Relaxed structures from a DFT study of an extra C atom in amorphous W4N

They can include metastable forms, forms that only their symmetry keeps from distorting, and reference structures, such as a clean host or a free molecule. Many lattices were held, and may come from another functional. Learned potentials proposed many of the starting structures, and made any amorphous part.

A cell of the glass with one added C atom (1 C, 20 N and 80 W atoms), relaxed in r2SCAN:
101
Lattice="11.6266 -0.0855 0.0371 -0.0843 11.1101 -0.0422 0.0358 -0.0414 11.0282" pbc="T T T"
W 2.541 4.485 0.132
N 9.454 4.461 0.098
W 0.782 2.33 0.172
W 9.304 6.556 0.329
W 0.696 6.505 0.525
N 4.259 1.028 0.678
N 6.27 2.904 0.961
W 7.428 1.201 1.079
W 7.772 4.271 1.213
W 4.941 4.462 1.195
N 2.474 9.725 1.229
W 4.355 9.001 1.294
W 10.023 0.645 1.477
W 6.465 6.837 1.467
W 10.551 8.719 1.473
W 10.775 4.166 1.6
W 0.876 11.027 1.641
W 3.042 2.088 1.808
W 7.669 9.526 1.849
W 5.135 0.046 2.494
N 1.802 6.626 2.459
W 1.761 4.462 2.581
W 3.878 6.635 2.663
W 1.522 8.714 2.778
W 11.333 6.495 2.935
W 5.926 2.58 2.988
N 9.289 8.938 3.019
W 0.27 2.085 3.172
W 8.951 3.003 3.241
W 8.549 6.863 3.168
N 9.923 1.128 3.569
W 7.815 0.551 3.688
N 2.395 2.578 3.657
W 6.083 8.286 3.656
W 6.571 5.194 3.756
W 10.812 10.44 3.919
W 3.931 4.175 4.043
W 2.221 0.272 4.074
W 3.666 9.205 4.319
W 11.218 4.304 4.404
N 10.032 6.123 4.399
W 1.871 6.496 4.638
N 5.001 2.529 4.847
W 8.393 9.187 4.868
W 5.27 0.494 4.999
W 4.705 6.653 5.195
W 8.772 4.735 5.432
W 0.922 9.036 5.444
N 10.43 9.043 5.402
W 7.035 2.693 5.458
W 1.677 3.117 5.452
W 9.88 1.825 5.558
N 1.103 5.085 5.947
W 7.266 6.937 5.935
W 0.697 0.753 6.078
W 10.003 7.192 6.189
W 7.691 0.087 6.421
W 5.684 9.263 6.449
W 4.394 2.886 6.716
W 3.187 5.213 6.745
W 3.06 8.086 6.738
W 3.239 10.853 6.662
W 11.003 4.118 7.033
W 6.327 4.771 7.188
W 10.19 9.993 7.19
N 0.9 2.627 7.316
W 0.598 6.651 7.254
N 9.325 0.859 7.467
W 8.479 2.864 7.766
N 3.747 1.416 7.93
W 8.071 8.579 7.883
W 5.716 0.759 7.985
W 5.115 7.006 8.063
N 0.092 0.071 8.181
W 9.06 5.839 8.188
W 1.253 9.462 8.235
N 6.049 8.796 8.396
W 10.857 1.907 8.473
W 1.859 1.133 8.619
W 1.823 3.881 8.659
N 7.613 4.334 8.774
W 2.352 6.809 9.132
W 4.137 9.326 9.102
W 4.42 4.637 9.21
W 8.26 0.47 9.269
W 10.843 7.793 9.288
C 8.47 7.375 9.607
W 10.922 4.646 9.679
N 1.197 5.32 9.932
W 3.862 2.253 9.967
W 6.61 2.895 9.967
W 6.775 5.701 10.046
W 11.258 10.834 10.252
W 6.596 8.459 10.366
W 9.143 9.365 10.445
W 5.568 -0.008 10.586
W 2.732 -0.018 10.718
W 9.552 2.376 10.727
W 4.303 6.875 10.828
W 1.527 8.731 10.76
N 7.398 10.442 10.92

A cell of the glass with one added C atom (1 C, 20 N and 80 W atoms), relaxed in r2SCAN:
101
Lattice="11.2217 -0.2864 0.2374 -0.2879 11.0609 -0.0119 0.238 -0.0116 11.4407" pbc="T T T"
W 9.371 8.046 0.363
W 7.322 10.539 0.418
W 6.425 2.247 0.531
W 2.93 8.695 0.452
N 10.653 2.98 0.621
W 4.515 10.908 0.786
W 6.205 8.247 0.863
W 4.79 4.568 1.037
W 9.999 10.498 1.048
W 1.907 0.296 1.302
W 8.693 3.642 1.303
N 6.8 4.407 1.403
W 0.084 5.018 1.354
N 10.606 6.696 1.419
N 7.938 7.176 1.6
W 2.429 6.166 1.661
W 2.302 3.199 1.929
W 0.541 8.588 1.905
N 4.596 9.125 1.852
W 10.808 1.951 2.42
W 8.245 1.046 2.646
W 4.502 1.696 2.559
W 8.117 9.073 2.8
W 4.617 7.358 2.919
W 6.848 6.05 2.976
W 2.966 9.735 2.991
N 0.98 10.267 3.13
W 9.492 6.696 3.161
W 6.499 3.445 3.26
W 5.778 10.214 3.338
W 4.04 4.879 3.567
W 10.236 10.6 3.626
W 9.491 4.165 3.712
W 1.033 4.305 3.776
N 0.077 7.775 3.908
W 1.434 1.177 4.006
W 2.207 6.992 4.138
W 3.423 2.752 4.694
W 6.118 1.382 4.923
W 8.263 -0.123 5.146
W 3.833 0.079 5.07
W 9.701 8.507 5.143
W 1.214 9.365 5.063
W 10.058 1.959 5.222
W 6.987 8.311 5.171
N 6.8 3.25 5.285
W 4.21 8.72 5.286
W 7.613 5.126 5.504
W 5 6.306 5.589
W 0.071 6.481 5.585
N 9.119 3.675 5.724
N 2.416 1.371 5.84
W 2.428 4.855 6.085
W 5.171 3.833 6.311
W 0.993 2.596 6.514
N 6.848 6.737 6.611
W 10.484 10.758 6.554
N 0.442 4.743 6.697
W 2.577 7.349 6.785
W 5.642 10.572 6.758
W 7.719 2.514 7.03
N 1.019 10.088 6.989
W 8.842 7.066 7.127
N 9.807 8.874 7.235
W 3.758 1.561 7.327
W 9.731 4.432 7.512
W 2.963 9.834 7.594
W 7.995 9.847 7.565
W 5.401 7.909 7.765
N 4.371 3.419 8.129
W 0.185 8.581 8.221
W 9.937 1.592 8.279
W 3.963 5.525 8.265
C 4.766 0.12 8.407
W 1.088 5.872 8.393
W 1.171 0.52 8.466
W 6.934 5.684 8.486
N 0.595 2.553 8.65
N 6.721 2.449 8.794
W 2.5 3.237 8.976
W 7.56 0.687 9.296
W 2.935 7.889 9.432
W 9.594 6.261 9.611
W 8.274 3.449 9.714
W 7.554 8.246 9.701
W 5.27 9.691 9.748
W 5.445 3.736 9.813
N 9.668 8.298 9.763
W 9.701 10.322 9.872
W 3.339 0.205 9.989
W 11.014 3.9 10.166
W 5.012 6.685 10.498
W 0.989 9.793 10.597
W 2.657 5.024 10.83
N 6.346 0.475 10.86
W 0.779 7.051 10.901
W 1.088 1.922 11.006
N 9.252 4.786 11.024
W 7.39 5.787 11.208
W 9.49 1.542 11.267
W 3.811 2.335 11.39

A cell of the glass after its guest was taken out (20 N and 80 W atoms), relaxed in r2SCAN:
100
Lattice="11.2217 -0.2864 0.2374 -0.2879 11.0609 -0.0119 0.238 -0.0116 11.4407" pbc="T T T"
W 9.361 8.044 0.378
W 7.307 10.553 0.443
W 6.411 2.238 0.515
W 2.944 8.685 0.465
N 10.655 2.97 0.618
W 4.52 10.916 0.801
W 6.194 8.235 0.851
W 4.783 4.54 1.02
W 9.977 10.494 1.069
W 1.889 0.29 1.299
W 8.688 3.651 1.293
W 0.08 5.004 1.343
N 6.789 4.39 1.388
N 10.614 6.688 1.41
W 2.429 6.149 1.644
N 7.937 7.182 1.623
W 2.297 3.186 1.91
W 0.555 8.581 1.909
N 4.599 9.127 1.859
W 10.808 1.936 2.421
W 4.46 1.709 2.557
W 8.238 1.04 2.676
W 8.088 9.072 2.833
W 4.61 7.347 2.906
W 6.842 6.036 2.979
W 2.959 9.735 2.984
W 9.505 6.702 3.142
N 0.979 10.266 3.14
W 6.496 3.433 3.247
W 5.775 10.241 3.322
W 4.035 4.874 3.562
W 10.241 10.601 3.639
W 9.469 4.177 3.697
W 1.024 4.283 3.758
N 0.066 7.772 3.907
W 1.432 1.174 4.07
W 2.198 6.989 4.121
W 3.392 2.762 4.719
W 6.09 1.405 4.919
W 3.818 0.081 5.056
W 9.697 8.511 5.142
W 1.214 9.367 5.072
W 8.287 -0.1 5.189
W 10.078 1.992 5.217
W 6.963 8.362 5.203
N 6.802 3.272 5.277
W 4.186 8.716 5.257
W 7.612 5.15 5.504
W 5.005 6.326 5.582
W 0.06 6.489 5.588
N 9.108 3.686 5.721
N 2.451 1.393 5.955
W 2.419 4.897 6.058
W 5.154 3.84 6.28
W 0.959 2.632 6.484
N 6.843 6.764 6.624
W 10.498 10.737 6.567
N 0.449 4.76 6.712
W 5.662 10.539 6.666
W 2.577 7.38 6.795
W 7.703 2.513 7.016
N 1.072 10.079 7
W 8.85 7.075 7.134
N 9.789 8.9 7.246
W 3.942 1.47 7.272
W 9.729 4.436 7.508
W 3.056 9.874 7.616
W 7.972 9.868 7.639
W 5.391 7.948 7.771
N 4.373 3.418 8.099
W 0.185 8.594 8.223
W 9.944 1.603 8.266
W 3.952 5.524 8.252
W 1.09 5.886 8.396
W 1.181 0.512 8.451
W 6.941 5.697 8.488
N 0.618 2.53 8.659
N 6.717 2.45 8.775
W 2.542 3.166 8.96
W 7.566 0.706 9.326
W 2.959 7.905 9.446
W 9.597 6.268 9.621
W 8.274 3.455 9.709
W 7.547 8.245 9.73
W 5.445 3.732 9.797
N 9.67 8.306 9.769
W 5.326 9.697 9.777
W 9.718 10.333 9.881
W 3.321 0.091 9.964
W 11.018 3.889 10.155
W 4.987 6.657 10.503
W 0.99 9.796 10.612
N 6.283 0.462 10.813
W 2.648 4.983 10.793
W 0.793 7.054 10.907
W 1.076 1.9 10.996
N 9.26 4.791 11.024
W 7.382 5.78 11.211
W 9.476 1.546 11.283
W 3.796 2.298 11.36

A cell of the glass after its guest was taken out (20 N and 80 W atoms), relaxed in r2SCAN:
100
Lattice="11.2217 -0.2864 0.2374 -0.2879 11.0609 -0.0119 0.238 -0.0116 11.4407" pbc="T T T"
W 9.369 8.036 0.368
W 7.326 10.53 0.437
W 2.939 8.701 0.499
W 6.401 2.269 0.577
N 10.621 2.965 0.592
W 4.797 -0.123 0.816
W 6.164 8.243 0.874
W 4.772 4.559 0.985
W 9.981 10.483 1.071
W 1.911 0.298 1.283
W 8.666 3.655 1.303
W 0.069 5.006 1.28
N 6.781 4.423 1.399
N 10.644 6.712 1.416
W 2.448 6.145 1.583
N 7.924 7.156 1.58
W 2.291 3.216 1.875
W 0.636 8.576 1.906
N 4.556 9.164 1.875
W 10.789 1.952 2.4
W 4.361 1.667 2.618
W 8.235 1.032 2.66
W 8.081 9.008 2.823
W 4.627 7.401 2.946
W 6.846 6.048 2.991
W 9.526 6.692 3.131
W 3.005 9.889 3.091
N 0.999 10.282 3.118
W 6.428 3.44 3.236
W 5.802 10.307 3.333
W 4.022 4.924 3.556
W 10.233 10.58 3.612
W 9.44 4.178 3.691
W 1.017 4.313 3.712
N 0.105 7.79 3.883
W 1.416 1.178 4.005
W 2.218 7.019 4.089
W 3.307 2.821 4.718
W 6.112 1.374 4.899
W 9.707 8.481 5.141
W 1.212 9.362 5.06
W 8.322 -0.16 5.169
W 10.036 1.965 5.187
N 6.763 3.252 5.247
W 6.957 8.34 5.184
W 3.841 0.253 5.347
W 4.171 8.774 5.276
W 7.563 5.122 5.497
W 0.072 6.483 5.541
W 4.979 6.344 5.599
N 9.059 3.66 5.72
N 2.358 1.439 5.932
W 2.396 4.905 6.058
W 5.107 3.832 6.226
W 0.898 2.631 6.427
W 10.524 10.734 6.523
N 6.834 6.748 6.615
N 0.416 4.751 6.678
W 5.769 10.506 6.695
W 2.562 7.407 6.787
W 7.668 2.48 6.988
N 1.086 10.072 7.003
W 8.841 7.031 7.125
N 9.851 8.848 7.24
W 9.71 4.445 7.482
W 8.053 9.785 7.598
W 3.06 9.913 7.649
W 5.374 7.944 7.778
N 4.329 3.424 8.027
W 4.933 1.42 8.132
W 3.946 5.534 8.245
W 0.199 8.581 8.242
W 9.896 1.581 8.268
W 1.066 5.888 8.375
W 1.112 0.476 8.46
W 6.918 5.682 8.476
N 0.596 2.498 8.63
N 6.63 2.366 8.788
W 2.519 3.145 8.876
W 7.517 0.583 9.263
W 2.941 7.927 9.434
W 9.561 6.246 9.615
W 8.193 3.398 9.689
W 7.532 8.243 9.718
W 5.404 3.806 9.824
N 9.653 8.278 9.758
W 5.286 9.771 9.753
W 3.353 0.151 9.926
W 9.731 10.31 9.881
W 10.987 3.863 10.12
W 4.982 6.707 10.495
W 0.974 9.786 10.622
W 2.605 4.908 10.724
N 6.379 0.497 10.922
W 0.782 7.055 10.884
W 1.08 1.915 10.983
N 9.213 4.726 10.967
W 7.364 5.783 11.172
W 9.469 1.531 11.258
W 3.842 2.314 11.31

A cell of the glass after its guest was taken out (20 N and 80 W atoms), relaxed in r2SCAN:
100
Lattice="11.2217 -0.2864 0.2374 -0.2879 11.0609 -0.0119 0.238 -0.0116 11.4407" pbc="T T T"
W 9.311 8.03 0.344
W 7.319 10.534 0.41
N 10.716 2.93 0.521
W 2.937 8.69 0.532
W 6.403 2.247 0.584
W 4.822 -0.096 0.833
W 6.15 8.273 0.876
W 4.743 4.544 1.031
W 9.97 10.475 1.065
W 8.685 3.68 1.24
W 1.929 0.369 1.266
W 0.067 5.002 1.287
N 6.776 4.43 1.389
N 10.579 6.704 1.404
N 7.877 7.164 1.577
W 2.429 6.166 1.653
W 2.27 3.225 1.843
W 0.506 8.641 1.874
N 4.573 9.165 1.891
W 10.775 1.954 2.35
W 4.343 1.722 2.632
W 8.247 1.046 2.66
W 8.107 9.048 2.805
W 4.549 7.375 2.921
W 6.786 6.052 2.967
W 2.99 9.911 3.027
N 0.989 10.355 3.029
W 9.461 6.653 3.111
W 6.503 3.404 3.204
W 5.807 10.288 3.335
W 3.944 4.794 3.615
W 10.221 10.611 3.632
W 9.45 4.131 3.68
W 0.979 4.313 3.719
N 0.114 7.778 3.829
W 1.396 1.25 3.947
W 2.196 6.99 4.13
W 6.104 1.4 4.872
W 3.232 2.722 4.903
W 1.164 9.358 4.911
W 9.691 8.445 5.104
W 8.356 -0.159 5.194
W 3.828 0.252 5.239
W 10.08 1.946 5.245
W 6.943 8.368 5.163
N 6.765 3.259 5.252
W 4.168 8.842 5.253
W 7.552 5.121 5.455
W 0.022 6.434 5.475
W 4.905 6.386 5.574
N 9.06 3.648 5.718
W 2.375 4.979 6.068
W 5.115 3.899 6.217
W 0.937 2.571 6.433
N 6.815 6.758 6.564
W 10.632 10.644 6.563
N 0.449 4.721 6.688
W 5.836 10.554 6.683
W 2.456 7.634 6.818
N 2.995 1.005 7.013
W 7.686 2.461 6.974
N 1.282 9.64 6.958
W 8.819 7.019 7.101
N 9.875 8.808 7.208
W 9.731 4.431 7.467
W 8.09 9.77 7.606
W 3.274 10.084 7.64
W 5.346 7.967 7.734
W 4.823 1.463 8.019
N 4.329 3.528 8.044
W 3.909 5.619 8.193
W 1.314 0.466 8.269
W 9.957 1.586 8.307
W 0.16 8.602 8.343
W 6.904 5.694 8.437
W 1.05 5.925 8.381
N 0.688 2.502 8.675
N 6.615 2.384 8.764
W 2.529 3.288 8.972
W 7.504 0.614 9.233
W 2.924 7.949 9.487
W 9.547 6.26 9.591
W 8.181 3.428 9.664
W 7.475 8.22 9.688
N 9.551 8.29 9.741
W 5.41 3.833 9.811
W 5.287 9.778 9.768
W 9.693 10.332 9.876
W 3.307 0.049 10.132
W 11.007 3.878 10.101
W 4.989 6.738 10.472
W 0.921 9.732 10.603
W 2.689 5.069 10.745
W 0.857 1.59 10.752
N 6.365 0.501 10.88
N 9.224 4.759 10.945
W 0.76 7.058 10.914
W 7.338 5.784 11.189
W 9.402 1.56 11.263
W 3.83 2.353 11.272

A cell of the glass with one added C atom (1 C, 20 N and 80 W atoms), relaxed in r2SCAN:
101
Lattice="11.2217 -0.2864 0.2374 -0.2879 11.0609 -0.0119 0.238 -0.0116 11.4407" pbc="T T T"
W 9.332 8.041 0.277
W 7.327 10.531 0.352
W 6.392 2.208 0.541
C 10.846 2.991 0.541
W 2.893 8.669 0.48
W 4.8 -0.122 0.762
W 6.172 8.264 0.808
W 4.709 4.501 0.994
W 9.986 10.483 1.027
W 8.668 3.689 1.103
W 1.908 0.34 1.27
N 6.737 4.395 1.302
W 0.032 5.064 1.42
N 10.524 6.76 1.445
N 7.872 7.194 1.517
W 2.45 6.165 1.63
N 4.575 9.123 1.799
W 2.22 3.206 1.863
W 0.42 8.657 1.908
W 10.766 1.945 2.313
W 8.256 1.047 2.614
W 4.319 1.68 2.598
W 8.132 9.043 2.744
W 4.561 7.314 2.817
W 6.783 5.992 2.86
W 3.033 9.897 2.958
W 6.502 3.334 3.127
W 9.316 6.538 3.139
N 1.044 10.338 3.067
W 5.831 10.214 3.231
W 9.26 3.854 3.588
W 3.921 4.719 3.581
W 10.269 10.59 3.584
W 0.999 4.155 3.845
N 10.718 5.228 3.841
W 1.413 1.223 3.964
N 0.46 7.962 3.974
W 2.317 6.994 4.136
W 6.165 1.323 4.776
W 3.225 2.637 4.942
W 9.816 8.416 4.998
W 1.357 9.489 5.021
W 6.998 8.284 5.098
W 8.057 10.821 5.09
W 3.9 0.194 5.178
W 10.029 1.866 5.232
N 6.703 3.187 5.2
W 4.232 8.781 5.198
W 7.513 5.033 5.418
W 4.955 6.303 5.5
W 0.116 6.473 5.468
N 9.007 3.573 5.691
W 2.383 4.915 6.093
W 5.099 3.839 6.216
W 0.939 2.565 6.441
N 6.834 6.708 6.517
W 10.581 10.682 6.517
N 0.432 4.711 6.694
W 5.843 10.512 6.651
W 2.592 7.47 6.8
N 2.999 1.069 6.915
W 7.639 2.396 6.933
W 8.852 6.972 6.994
N 1.121 9.938 6.981
N 9.893 8.764 7.091
W 9.712 4.4 7.41
W 8.113 9.73 7.515
W 3.164 10.058 7.517
W 5.359 7.939 7.69
W 4.751 1.401 8.046
N 4.317 3.468 8.03
W 3.94 5.575 8.212
W 1.298 0.506 8.287
W 9.931 1.568 8.28
W 0.195 8.589 8.255
W 6.9 5.684 8.398
W 1.026 5.929 8.361
N 6.59 2.331 8.74
N 0.642 2.52 8.698
W 2.506 3.287 8.94
W 7.511 0.563 9.191
W 2.899 7.934 9.425
W 9.541 6.273 9.51
W 8.179 3.408 9.594
W 7.489 8.245 9.624
N 9.597 8.295 9.675
W 5.262 9.739 9.696
W 5.396 3.783 9.785
W 9.72 10.331 9.838
W 3.316 0.041 10.066
W 10.948 3.841 10.125
W 4.979 6.717 10.438
W 0.925 9.738 10.588
W 0.9 1.649 10.745
W 2.639 5.03 10.743
N 6.371 0.472 10.837
N 9.181 4.793 10.848
W 0.729 7.03 10.922
W 9.412 1.563 11.242
W 7.314 5.786 11.163
W 3.805 2.333 11.263

A cell of the glass after its guest was taken out (20 N and 80 W atoms), relaxed in r2SCAN:
100
Lattice="11.2217 -0.2864 0.2374 -0.2879 11.0609 -0.0119 0.238 -0.0116 11.4407" pbc="T T T"
W 9.326 8.045 0.267
W 7.311 10.537 0.352
W 6.382 2.212 0.546
W 2.895 8.673 0.472
W 4.81 -0.119 0.768
W 6.162 8.257 0.801
W 4.693 4.501 0.998
W 9.975 10.484 1.009
W 8.691 3.71 1.117
W 1.911 0.349 1.256
N 6.734 4.372 1.294
W 0.049 5.118 1.421
N 10.516 6.786 1.477
N 7.869 7.21 1.517
W 2.454 6.171 1.649
W 2.173 3.241 1.831
N 4.575 9.121 1.797
W 0.39 8.69 1.908
W 10.812 1.998 2.17
W 8.287 1.079 2.591
W 4.301 1.686 2.594
W 8.132 9.066 2.721
W 6.779 5.986 2.841
W 4.567 7.324 2.828
W 3.022 9.897 2.949
W 6.496 3.322 3.122
N 1.036 10.359 3.068
W 9.295 6.541 3.171
W 5.829 10.219 3.215
W 9.283 3.832 3.587
W 3.91 4.716 3.587
W 10.26 10.634 3.556
N 10.72 5.232 3.837
W 1.412 1.25 3.936
W 1.002 4.158 3.856
N 0.456 7.973 3.979
W 2.309 7.007 4.149
W 6.173 1.316 4.762
W 3.218 2.618 4.974
W 9.806 8.437 4.995
W 1.347 9.501 5.021
W 7.008 8.276 5.086
W 8.055 10.82 5.076
W 3.902 0.187 5.164
W 10.046 1.866 5.22
N 6.698 3.184 5.198
W 4.24 8.781 5.201
W 7.539 5.028 5.404
W 4.965 6.294 5.492
W 0.102 6.453 5.463
N 9.01 3.569 5.697
W 2.384 4.918 6.103
W 5.1 3.841 6.216
W 0.932 2.581 6.457
N 6.849 6.701 6.502
W 10.576 10.704 6.515
N 0.444 4.713 6.736
W 5.856 10.52 6.651
W 2.598 7.46 6.808
N 3.002 1.077 6.906
W 7.639 2.404 6.93
W 8.869 6.96 6.993
N 1.118 9.937 6.981
N 9.908 8.764 7.086
W 9.72 4.351 7.437
W 8.113 9.702 7.511
W 3.166 10.057 7.508
W 5.371 7.931 7.683
W 4.749 1.406 8.037
N 4.305 3.466 8.032
W 3.94 5.574 8.217
W 1.315 0.514 8.283
W 9.959 1.577 8.31
W 0.203 8.565 8.251
W 6.911 5.665 8.38
W 0.994 5.907 8.403
N 6.594 2.34 8.741
N 0.643 2.547 8.717
W 2.498 3.286 8.96
W 7.503 0.565 9.182
W 2.897 7.926 9.421
W 9.562 6.229 9.515
W 8.189 3.405 9.605
W 7.499 8.201 9.605
N 9.604 8.27 9.668
W 5.278 9.738 9.687
W 5.395 3.784 9.785
W 9.697 10.319 9.82
W 3.334 0.019 10.063
W 10.958 3.805 10.402
W 4.99 6.73 10.426
W 0.92 9.742 10.575
W 0.855 1.577 10.687
N 6.36 0.473 10.821
W 2.625 5.026 10.752
N 9.178 4.788 10.874
W 0.716 7.033 10.95
W 9.394 1.563 11.233
W 7.31 5.756 11.158
W 3.796 2.319 11.258

A cell of the glass with one added C atom (1 C, 20 N and 80 W atoms), relaxed in r2SCAN:
101
Lattice="11.2217 -0.2864 0.2374 -0.2879 11.0609 -0.0119 0.238 -0.0116 11.4407" pbc="T T T"
W 9.352 8.023 0.321
W 7.322 10.516 0.385
W 6.402 2.239 0.535
N 10.615 2.964 0.536
W 2.951 8.673 0.475
W 6.159 8.233 0.813
W 4.542 10.935 0.786
W 4.747 4.553 0.961
W 9.968 10.481 1.031
W 1.915 0.293 1.226
W 8.65 3.655 1.229
W 0.062 5 1.244
N 6.758 4.401 1.347
N 10.591 6.677 1.338
N 7.898 7.146 1.528
W 2.432 6.129 1.551
W 2.271 3.186 1.835
N 4.571 9.148 1.841
W 0.61 8.538 1.866
W 10.745 1.959 2.343
W 8.182 1.03 2.609
W 4.375 1.67 2.59
W 8.07 9.015 2.755
W 6.819 6.038 2.936
W 4.591 7.389 2.897
W 2.982 9.896 3.014
C 0.937 10.315 2.969
W 9.483 6.663 3.06
W 6.439 3.413 3.189
W 5.788 10.252 3.326
W 4.003 4.883 3.512
W 9.422 4.164 3.628
W 10.172 10.574 3.59
W 1.007 4.292 3.686
N 0.078 7.736 3.823
W 1.383 1.184 3.903
W 2.202 6.985 4.052
W 3.298 2.803 4.718
W 6.101 1.37 4.888
W 1.139 9.333 4.881
W 8.305 -0.169 5.126
W 10.023 1.963 5.145
W 6.933 8.294 5.12
W 9.659 8.425 5.074
W 3.845 0.228 5.207
N 6.754 3.255 5.208
W 4.119 8.769 5.246
W 7.544 5.12 5.443
W 4.936 6.341 5.544
W 0.041 6.447 5.48
N 9.06 3.674 5.654
N 2.294 1.364 5.776
W 2.372 4.894 6.019
W 5.094 3.834 6.187
W 0.879 2.59 6.372
W 10.523 10.675 6.471
N 0.404 4.718 6.638
N 6.799 6.732 6.567
W 5.773 10.445 6.634
W 2.497 7.434 6.753
W 7.687 2.504 6.937
N 1.091 9.957 6.886
W 8.802 7.011 7.091
N 9.85 8.799 7.168
W 9.697 4.436 7.435
W 8.07 9.765 7.523
W 3.09 9.958 7.57
W 5.332 7.908 7.727
W 4.998 1.363 7.943
N 4.368 3.457 8.015
W 9.9 1.531 8.189
W 3.904 5.553 8.186
W 0.168 8.592 8.216
N 3.069 0.936 8.27
W 1.036 5.873 8.338
W 1.087 0.427 8.368
W 6.891 5.667 8.43
N 0.592 2.496 8.58
N 6.634 2.338 8.726
W 2.499 3.233 8.774
W 7.517 0.547 9.197
W 2.912 7.928 9.408
W 8.176 3.378 9.631
W 9.537 6.252 9.568
W 7.499 8.234 9.665
N 9.606 8.278 9.714
W 5.259 9.745 9.711
W 5.376 3.759 9.788
W 9.703 10.309 9.868
W 3.322 0.042 10.094
W 10.967 3.847 10.07
W 4.965 6.689 10.447
W 0.932 9.746 10.587
W 2.596 4.891 10.693
W 0.778 7.032 10.833
N 6.375 0.474 10.853
W 1.023 1.891 10.895
N 9.188 4.723 10.903
W 7.328 5.758 11.123
W 9.445 1.536 11.204
W 3.824 2.312 11.302

A cell of the glass after its guest was taken out (20 N and 80 W atoms), relaxed in r2SCAN:
100
Lattice="11.2217 -0.2864 0.2374 -0.2879 11.0609 -0.0119 0.238 -0.0116 11.4407" pbc="T T T"
W 9.35 8.056 0.327
W 7.324 10.549 0.378
N 10.602 2.993 0.528
W 2.865 8.674 0.493
W 6.398 2.241 0.551
W 6.164 8.274 0.812
W 4.53 10.928 0.771
W 4.748 4.562 0.943
W 10.018 10.525 1.049
W 8.649 3.675 1.244
W 1.834 0.322 1.29
N 6.755 4.403 1.342
W 0.045 5.014 1.256
N 10.64 6.748 1.439
N 7.88 7.161 1.528
W 2.424 6.141 1.551
W 2.273 3.228 1.802
N 4.511 9.169 1.835
W 0.394 8.69 2.074
W 10.796 1.975 2.313
W 8.259 1.057 2.623
W 4.374 1.662 2.574
W 8.088 9.062 2.706
W 6.797 6.039 2.939
W 4.564 7.398 2.86
W 2.828 9.874 2.971
W 9.406 6.648 3.069
W 6.445 3.402 3.181
W 5.715 10.209 3.326
W 4.005 4.877 3.51
W 9.44 4.135 3.649
W 10.358 10.601 3.584
W 1.009 4.268 3.704
W 1.467 1.21 3.844
N 0.169 7.687 3.867
W 2.248 6.954 4.087
W 3.302 2.789 4.718
W 6.071 1.352 4.866
W 1.191 9.27 4.944
W 8.316 -0.148 5.036
W 9.709 8.461 5.005
W 10.037 1.944 5.133
W 6.998 8.262 5.099
W 3.802 0.182 5.188
N 6.754 3.225 5.203
W 4.138 8.739 5.223
W 7.551 5.088 5.444
W 4.965 6.318 5.538
W 0.037 6.408 5.482
N 9.049 3.624 5.681
N 2.302 1.327 5.788
W 2.366 4.868 6.038
W 5.101 3.822 6.186
W 0.9 2.562 6.391
W 10.566 10.692 6.395
N 6.837 6.728 6.558
W 5.76 10.446 6.609
N 0.397 4.699 6.662
W 2.525 7.399 6.773
W 7.69 2.424 6.915
N 1.075 10.017 6.915
W 8.851 7.008 7.067
N 9.881 8.792 7.122
W 9.68 4.422 7.438
W 8.125 9.808 7.42
W 3.068 9.943 7.561
W 5.352 7.919 7.718
W 4.989 1.336 7.954
N 4.377 3.451 8.011
W 9.904 1.519 8.206
W 3.93 5.561 8.192
W 0.172 8.578 8.208
N 3.067 0.904 8.297
W 1.031 5.868 8.349
W 1.074 0.42 8.396
W 6.894 5.692 8.432
N 0.602 2.489 8.601
N 6.638 2.309 8.721
W 2.508 3.262 8.762
W 7.51 0.491 9.17
W 2.903 7.937 9.407
W 8.169 3.363 9.616
W 9.521 6.272 9.575
W 7.498 8.282 9.639
N 9.615 8.292 9.715
W 5.234 9.727 9.726
W 5.383 3.76 9.78
W 9.693 10.315 9.863
W 3.276 0.016 10.132
W 10.952 3.849 10.064
W 4.975 6.715 10.446
W 0.893 9.716 10.605
W 2.595 4.916 10.678
N 6.373 0.496 10.859
W 1.033 1.923 10.879
N 9.162 4.719 10.889
W 0.729 7.031 10.897
W 7.32 5.779 11.14
W 9.44 1.549 11.199
W 3.811 2.307 11.298
